LaAg5 (P6/mmm, hexagonal); HSE; calculated energy gap 0.00 eV
Mg2ScGe (P4/mmm); LDA; volume 18.6 Å3/atom
Y3TiN4 (Cmmm, orthorhombic), same cell size and shape as Y3ZrN4; HSE; D(E) averaged from about 0.2 eV below to about 0.2 eV above EF 0.187 states/eV per atom
CdHgZnSe3 (Pmm2, orthorhombic); PET-OMat-S (machine-learned potential); volume 27.9 Å3/atom